First-principles data

| Formula | Space group | Case | Theory | Remark | Substitutional energy [eV] |
|---|---|---|---|---|---|
| CuIn | C2/m | Pb substituting for In (next to 6 Cu and 6 In), 1 in 15 | DFT (LDA) | doubtful: it includes the strain energy of another functional's geometry | 0.9 |
| Al6CuTi7 | P2/m, no. 10 | Mg atom occupying a Ti lattice site (site 2 of 4), 1 of 14 replaced | r²SCAN+SOC | doubtful: it includes the strain energy of another functional's geometry | 0.9 |
| BiTl2YS4 | P2/m, no. 10 | Sn atom occupying a Bi lattice site, 1 of 4 replaced | DFT (PBEsol) | - | 0.3 |
| HfCuNS | R-3m, no. 166 | O atom occupying a S lattice site, 1 of 8 replaced | DFT (PBEsol) | - | -0.7 |
| rhombohedral GaLaO3 | - | Cd atom occupying a Ga lattice site, 1 of 6 replaced | DFT (LDA) | doubtful: it includes the strain energy of another functional's geometry | 4.9 |
| ZnAu7 | Fm-3m, no. 225 | Al atom occupying a Zn lattice site, 1 of 4 replaced | hybrid DFT (HSE06) | doubtful: it includes the strain energy of another functional's geometry | -0.2 |
| HfSc2N3 | P-3m1, no. 164 | C atom occupying a N lattice site (next to 3 Hf and 3 Sc), 1 of 12 replaced | r²SCAN+SOC | - | 2.0 |
| AlZr3N | Cmcm, no. 63 | W atom occupying a Zr lattice site (15-fold site), 1 of 18 replaced | hybrid DFT (HSE06) | - | 1.9 |
| WBaO4 | C2/c, no. 15 | Co atom occupying a W lattice site, 1 of 4 replaced | mBEEF | doubtful: it includes the strain energy of another functional's geometry | 8.7 |
| 2H-MoSe2 | P6_3/mmc, no. 194 | Zr atom occupying a Mo lattice site, 1 of 8 replaced | DFT (LDA) | doubtful: it includes the strain energy of another functional's geometry | -0.4 |
| 2H delafossite AlAgO2 | - | Fe atom occupying an Al lattice site, 1 of 8 replaced | hybrid DFT (HSE06) | - | 3.8 |
| L10 AuCu | P4/mmm | Sb substituting for Cu, 1 in 16 | DFT (LDA) | doubtful: it includes the strain energy of another functional's geometry | 0.9 |
| PtZrSe2Te2 | P3m1, no. 156 | Cl atom occupying a Se lattice site (next to 3 Zr), 1 of 8 replaced | HSE06+D3(BJ) | - | -0.1 |
| Al3Zn3Ta2 | Pmmm, no. 47 | Ag atom occupying a Zn lattice site (next to 4 Al, 4 Ta and 4 Zn), 1 of 12 replaced | hybrid DFT (HSE06) | - | 0.2 |
| CdFr2Te2 | Ibam, no. 72 | In atom occupying a Cd lattice site, 1 of 6 replaced | GAM | doubtful: it includes the strain energy of another functional's geometry | 0.7 |
| BiIn2Ni2 | P3m1, no. 156 | Ag atom occupying a Bi lattice site, 1 of 6 replaced | DFT (r2SCAN) | doubtful | -0.7 |
| M-fergusonite NbLuO4 | - | Mn atom occupying a Lu lattice site, 1 of 4 replaced | DFT (PBEsol) | - | 6.7 |
| MgS | Pmmn, no. 59 | Bi atom occupying a Mg lattice site (site 2 of 2), 1 of 24 replaced | DFT (PBEsol) | - | 3.5 |
| Mo3Cs2As3 | P-6m2, no. 187 | P atom occupying an As lattice site (site 2 of 2), 1 of 12 replaced | BEEF-vdW | doubtful: it includes the strain energy of another functional's geometry | -0.2 |
| ordered TiPdIn0.5Ga0.5 | P-6m2, no. 187 | Zr atom occupying a Ti lattice site, 1 of 12 replaced | hybrid DFT (HSE06) | doubtful: it includes the strain energy of another functional's geometry | -0.3 |
| CdRb2Ge | Cmcm, no. 63 | P atom occupying a Ge lattice site, 1 of 8 replaced | r²SCAN+SOC | doubtful: it includes the strain energy of another functional's geometry | -0.5 |
| PtBr2I2 | C2/m, no. 12 | Te atom occupying a Br lattice site, 1 of 10 replaced | r²SCAN+D3(BJ) | - | 1.4 |
| LaCoNiAs2 | Cmme | P substituting for As (4-fold site), 1 in 12 | DFT (r2SCAN) | - | -0.5 |
| In7P6As | Imm2 | S substituting for P (site 3 of 3), 1 in 12 | AM05 | doubtful: it includes the strain energy of another functional's geometry | 0.1 |